With DFT (PBEsol), we obtain for Pt6TiMg in P4/mmm a resistivity at 300 K of 17 μΩ cm.
Calculations on MgPd5Se in P4/mmm with r2SCAN meta-GGA yield a resistivity at 300 K of 27 μΩ cm.
Calculations on ScY3C2Te2 in P3m1 (on the lattice of Y3ScC2Se2) with DFT (PBEsol) yield a resistivity at 300 K of 35 μΩ cm.
With r2SCAN meta-GGA, we obtain for LaPtNiSi in R3m (on the lattice of LaPtNiAl) a resistivity at 300 K of 18 μΩ cm.
With r2SCAN meta-GGA, we obtain for Ir3Ca2Si in R-3m a resistivity at 300 K of 72 μΩ cm.
Calculations on Zn4AuPt3 in P4/mmm with DFT (PBEsol) yield a resistivity at 300 K of 6 μΩ cm.
With DFT (PBEsol), we obtain for Ni2SrGe in P63/mmc a resistivity at 300 K of 11 μΩ cm.
Calculations on Zn3Pt in Pmm2 with r2SCAN meta-GGA yield a resistivity at 300 K of 9 μΩ cm.
With r2SCAN meta-GGA, we obtain for AlIr2Ca2Si in P4mm a resistivity at 300 K of 28 μΩ cm.
With r2SCAN meta-GGA, we obtain for CuV2C in R3m (on the lattice of V2RhC) a resistivity at 300 K of 62 μΩ cm.
With DFT (PBEsol), we obtain for Sn4NiCo in P4/mmm a resistivity at 300 K of 11 μΩ cm.
Calculations on AlZnMg4 in I422 with r2SCAN meta-GGA yield a resistivity at 300 K of 8 μΩ cm.
Calculations on GaNi2Sb in P-6m2 (on the lattice of Ni2SnSb) with DFT (PBEsol) yield a resistivity at 300 K of 10 μΩ cm.
Calculations on NiLa2Si in R3m with DFT (PBEsol) yield a resistivity at 300 K of 91 μΩ cm.
With DFT (PBEsol), we obtain for CaTaIr2Al in I-4m2 (on the lattice of CaZrIr2Al) a resistivity at 300 K of 43 μΩ cm.
Calculations on Cu2RhSc in I4/mmm with r2SCAN meta-GGA yield a resistivity at 300 K of 12 μΩ cm.
Calculations on Pt6Mg2B in Fm-3m with DFT (PBEsol) yield a resistivity at 300 K of 20 μΩ cm.
With DFT (PBEsol), we obtain for TaHf2C2N in I4mm a resistivity at 300 K of 17 μΩ cm.
Calculations on CuAg2Pt in Cmmm (on the lattice of PtPd2Cu) with r2SCAN meta-GGA yield a resistivity at 300 K of 3 μΩ cm.
Calculations on AlZnTi2 in P4/mmm with DFT (PBEsol) yield a resistivity at 300 K of 26 μΩ cm.
Calculations on LaZn4In in Cmmm with r2SCAN meta-GGA yield a resistivity at 300 K of 19 μΩ cm.
Calculations on Cu2Ni in I4/mmm with DFT (PBEsol) yield a resistivity at 300 K of 3 μΩ cm.
With r2SCAN meta-GGA, we obtain for SnGaMg4 in P4/mmm a resistivity at 300 K of 16 μΩ cm.
Calculations on Mg6InAl in P4/mmm with DFT (PBEsol) yield a resistivity at 300 K of 6 μΩ cm.
With DFT (PBEsol), we obtain for MgZr in P4/nmm a resistivity at 300 K of 22 μΩ cm.
With r2SCAN meta-GGA, we obtain for CuLiBaSi in R3m (on the lattice of BaPdCuSi) a resistivity at 300 K of 37 μΩ cm.
Calculations on PdV2N in R3m with r2SCAN meta-GGA yield a resistivity at 300 K of 28 μΩ cm.
With DFT (PBEsol), we obtain for W4VTa3 in P4/mmm a resistivity at 300 K of 7 μΩ cm.
Calculations on WNbB2 in Amm2 with r2SCAN meta-GGA yield a resistivity at 300 K of 13 μΩ cm.
Calculations on fcc platinum (+2% uniaxial strain along [111]) with r2SCAN meta-GGA yield a resistivity at 300 K of 10 μΩ cm. Experimentally, unstrained Pt (Fm-3m) has a resistivity of 10.6 μΩ cm (bulk).
With DFT (PBEsol), we obtain for Ni2CuW in I-4m2 a resistivity at 300 K of 41 μΩ cm.
With r2SCAN meta-GGA, we obtain for AuCdSr2 in Amm2 (on the lattice of Sr2MgAu) a resistivity at 300 K of 33 μΩ cm.